Computed values

Within HSE06, BaZnO2 (R-3m) is found to have a computed least direct gap of 4.59 eV and a computed band gap with spin-orbit coupling of 3.86 eV.